DFT results

HgPbSn2Te4 [P2/m]
functional: r2SCAN-L
remark: doubtful
density of states N(E) averaged over approximately EF ± 0.2 eV: 0.314 states/eV per atom

Heusler FeCo2Ge [Fm-3m, cubic], -0.8% uniaxial strain along [111]
functional: MS0
density of states N(E) averaged over approximately EF ± 0.2 eV: 0.257 states/eV per atom
Fermi-surface average of vF: 6.264 10⁵ m/s
degree of spin polarisation around EF: 20.71 %
largest local spin magnetic moment μ_spin: 3.044 μB
E_strain: 0.714 meV/atom
σ_uniaxial (tensile > 0): -2.864 GPa

Ir2Ni [P-3m1], +1% uniaxial strain along [11-20]
functional: r2SCAN+rVV10
density of states N(E) averaged over approximately EF ± 0.2 eV: 1.087 states/eV per atom
Fermi-surface average of vF: 4.469 10⁵ m/s
degree of spin polarisation around EF: -22.70 %
largest local spin magnetic moment μ_spin: 0.524 μB
E_strain: 2.002 meV/atom
σ_uniaxial (tensile > 0): 4.789 GPa

ZrTiMo2Si4 [Pm]
functional: LDA+SOC
density of states N(E) averaged over approximately EF ± 0.2 eV: 0.564 states/eV per atom